Crystal & Method & Remark & Static dielectric constant \\
\hline
melt-quenched amorphous SiBO$_x$N$_y$ (Si:B = 86:14, O:N = 14:86) & r²SCAN & a learned potential made the glass & 7.74 \\
melt-quenched amorphous Si–B–C–N (24 at.% Si, 20 at.% B, 38 at.% C and 18 at.% N, 3.048 g/cm3) & r²SCAN & a learned potential made the glass & 12.5 \\
melt-quenched amorphous Zr$_{0.5}$Ti$_{0.28}$Pb$_{0.22}$O$_{1.78}$ & r²SCAN & a learned potential made the glass & 24.5 \\
amorphous Zn50Ge29W16Si5 oxide & r²SCAN & a learned potential made the glass & 9.53 \\
melt-quenched amorphous Si$_{0.5}$K$_{0.25}$P$_{0.25}$O$_{1.75}$ & r²SCAN & a learned potential made the glass & 5.07 \\
melt-quenched amorphous SiAlBYO$_x$N$_y$ (Si:Al:B:Y = 63:22:10:5, O:N = 37:63) & r²SCAN & a learned potential made the glass & 8.07 \\
melt-quenched amorphous Al$_{0.46}$Ca$_{0.25}$Sr$_{0.22}$Si$_{0.07}$O$_{1.3}$ & r²SCAN & a learned potential made the glass & 10.0 \\
melt-quenched amorphous Ti$_{0.8}$Pb$_{0.2}$O$_{1.8}$ & r²SCAN & a learned potential made the glass & 30.6 \\
melt-quenched amorphous Hf$_{0.83}$W$_{0.17}$O$_{2.17}$ & r²SCAN & a learned potential made the glass & 16.4 \\
amorphous H46Si30N14O10 at 1.978 g/cm³ & r²SCAN & a learned potential made the glass & 5.32 \\
amorphous Si58Ca37Al5 oxynitride with 44% N & r²SCAN & a learned potential made the glass & 10.6 \\
melt-quenched amorphous Si$_{0.17}$C$_{0.27}$O$_{0.1}$H$_{0.46}$ (2.289 g/cm3) & r²SCAN & a learned potential made the glass & 5.49 \\
amorphous Si50B45Al5 oxide & r²SCAN & a learned potential made the glass & 3.79 \\
melt-quenched amorphous Si$_{0.71}$K$_{0.29}$O$_{1.565}$ & r²SCAN & a learned potential made the glass & 5.72 \\
amorphous Si53B39La8 oxynitride with 45% N & r²SCAN & a learned potential made the glass & 6.78 \\
amorphous Si55Al45 oxynitride with 20% N & r²SCAN & a learned potential made the glass & 6.81 \\
melt-quenched amorphous SiAlMgZrO$_x$N$_y$ (Si:Al:Mg:Zr = 53:19:18:10, O:N = 82:18) & r²SCAN & a learned potential made the glass & 7.29 \\
amorphous As10Se90 & r²SCAN & a learned potential made the glass & 8.78 \\
melt-quenched amorphous Zn$_{0.51}$Ge$_{0.3}$W$_{0.19}$O$_{1.68}$ & r²SCAN & a learned potential made the glass & 11.2 \\
melt-quenched amorphous Si$_{0.52}$Al$_{0.29}$Y$_{0.19}$O$_{1.76}$ & r²SCAN & a learned potential made the glass & 7.78 \\
amorphous Si65B27Al8 oxide & r²SCAN & a learned potential made the glass & 3.76 \\
melt-quenched amorphous SiBO$_x$N$_y$ (Si:B = 95:5, O:N = 95:5) & r²SCAN & a learned potential made the glass & 3.99 \\
melt-quenched amorphous Si–B–C–N (20 at.% Si, 20 at.% B, 45 at.% C and 15 at.% N, 2.854 g/cm3) & r²SCAN & a learned potential made the glass & 11.3 \\
melt-quenched amorphous In$_{0.6}$Ga$_{0.4}$O$_{1.5}$ & r²SCAN & a learned potential made the glass & 16.4 \\
amorphous Ti74Nb20Bi6 oxide & r²SCAN & a learned potential made the glass & 26.8 \\
melt-quenched amorphous Zn$_{0.64}$In$_{0.36}$O$_{1.18}$ & r²SCAN & a learned potential made the glass & 13.8 \\
amorphous Si50Mg36Al14 oxide & r²SCAN & a learned potential made the glass & 6.73 \\
amorphous Zn60Ge26W14 oxide & r²SCAN & a learned potential made the glass & 11.7 \\
amorphous SiO$_2$-K$_2$O-Na$_2$O-P$_2$O$_5$ (20 mol% K$_2$O, 6.7 mol% Na$_2$O and 6.7 mol% P$_2$O$_5$, balance SiO$_2$) & r²SCAN & a learned potential made the glass & 6.28 \\
melt-quenched amorphous SiAlO$_x$N$_y$ (Si:Al = 86:14, O:N = 40:60) & r²SCAN & a learned potential made the glass & 6.97 \\
melt-quenched amorphous Zn$_{0.52}$Ge$_{0.3}$W$_{0.18}$O$_{1.66}$ & r²SCAN & a learned potential made the glass & 10.7 \\
melt-quenched amorphous Ge$_{0.06}$Sb$_{0.17}$Se$_{0.77}$ & r²SCAN & a learned potential made the glass & 15.4 \\